Computed values

[r2SCAN meta-GGA] cubic Ni₃Si [Pm-3m], Clᵢ center, other low-energy Cl position, neighbors Ni ×6 and Si ×2, 1.24 Å to the nearest regular Ni lattice site, off-site host Ni: shortest Cl-Ni distance = 1.99 Å, shortest Cl-Si distance = 2.40 Å